At the DFT (PBEsol) level, the band of the bend of OH bonded to Si (mixed with the Si-O stretch of OH bonded to Si; motion of the slab's own bonds; the 5th highest in wavenumber of 6 such; one mode per cell) at the reacting site before the step Si-O-H* + HfCl4 → Si-O-HfCl3* + HCl (earlier: SiCl4 binds at O-H and loses Cl as HCl, then H2O replaces the grafted group's Cl with OH, releasing HCl (three times)) on α-cristobalite SiO2(101) with 4.9 single silanols per nm² (1.6 nm² cell) (remark: such values missed their lab check in r2SCAN+rVV10) shows a harmonic normal-mode frequency of 944 1/cm.